DFT results

CaAl₂SiGeO₈ (#143) / rigid-ion Morse (force field) / ΔH_mix relative to CaAl₂Si₂O₈ (P-3) and CaAl₂Ge₂O₈ (P-3) 6.178 meV per atom